DFT results

[PBEsol] Al₄Sb₂AsP [P4̄2m, #111]: compression modulus = 65 GPa
[SevenNet-0 (machine-learned potential)] InAlSbBi [R3m, #160]: volume per atom = 35.2 Å3/atom